Computed values

Compound & Space group & Functional & Lowest Γ-point phonon frequency excluding acoustic modes (imaginary reported as negative) [cm-1] \\
\hline
hexagonal In2Zn2O5 & P6_3/mmc & PBE & 32.52 \\